First-principles data

formula; space group; system; measured; method; result
ordered Si0.5Ge0.1Sn0.4; R3m; -; -; PET-OMat-S (machine-learned potential); "elastic constant C44 32.67 GPa; Poisson's ratio (Hill average) 0.229; Vickers hardness (empirical estimate) 5.491 GPa"
In; Fm-3m; (001) surface, 21.1 Å film; In (I4/mmm): mean surface energy = 0.63 J/m² (generally measured just below the melting point); GGA-PBEsol; surface energy 0.48 J/m2
diamond cubic Si; Fd-3m; (111) surface, 6.3 Å film, hydrogen-capped; -; GGA-PBEsol; ionization energy 4.89 eV
MgSbSe3; R-3; freestanding sheet, 3 layers thick; -; PBE+D3; ionization energy 5.88 eV